| formula | symmetry | system | functional | ionization energy [eV] |
|---|---|---|---|---|
| (100)-oriented LiBaAgSiTe$_4$ surface | I$\bar{4}$, no. 82 | - | r²SCAN+rVV10 | 5.29 |
| (010)-oriented Ga$_5$AsN$_6$ surface | Cmc2$_1$, no. 36 | - | r²SCAN+rVV10 | 5.66 |
| (001)-oriented CuSbTe$_2$ surface | Pnma, no. 62 | - | r2SCAN meta-GGA | 4.97 |
| lead zirconium titanium oxide Pb$_4$Zr$_3$TiO$_{12}$ | P2$_1$, no. 4 | (001) surface plane | r2SCAN meta-GGA | 5.56 |
| CdCs6GeSb4 | P21/m, no. 11 | (1 0 1) surface | r2SCAN meta-GGA | 2.30 |
| CaLa2Th(BO3)4 | P-1 | (011) surface | r2SCAN meta-GGA | 5.97 |
| orthorhombic FeGdO3 | - | (010) surface | r2SCAN meta-GGA | 5.44 |
| (211)-oriented SrAcGaTiO$_6$ surface | P4/nmm, no. 129 | - | r2SCAN meta-GGA | 5.74 |
| (100)-oriented Be$_2$Si$_5$N$_8$ surface | P2$_1$/m, no. 11 | - | r2SCAN meta-GGA | 5.97 |
| Ga3Al2As5 | C2 | (30-1) surface | r2SCAN meta-GGA | 5.35 |
| K2AgGaH6 | Fm-3m | (210) surface | r²SCAN+rVV10 | 3.38 |
| anorpiment (As$_2$S$_3$) | - | (001) surface plane | r²SCAN+D4 | 5.79 |